Computed values

[DFT-PBEsol] As3Se2S (P-3m1): average volume per atom = 20 Å^3/atom
[rev-vdW-DF2] rhombohedral BiAgNCl (R3m), at 2 GPa: average volume per atom = 19 Å^3/atom